Calculated properties

With GGA-PBEsol, we obtain for BrCl4Li5 (space group #71) (under 5 GPa) a calculated band gap of 5.83 eV.